Simulation summary

Task: estimate the r²SCAN result for the (001) surface of Fe2CoNi intermetallic (P2/m, no. 10).
Answer: surface energy 2.15 J/m²

Task: estimate the r2SCAN+rVV10 result for the (110) surface of thallium strontium telluride Tl2SrTe2 (P4/nmm, no. 129).
Answer: surface energy 0.36 J/m²